Calculated properties

Formula	Space group	Theory	Average Ta-site bond length (4 nearest neighbors) [Å]
ordered TaGe0.25Sn0.75	Cm, #8	r2SCAN	2.886
TaW3N4	Pm, #6	r2SCAN	2.069